r2SCAN+D3(BJ) predicts that C4H6N4O4 (space group #148) (P = 6 GPa) (remark: without LO-TO splitting) has a maximum zone-center phonon frequency (no LO-TO splitting) of 3537 1/cm.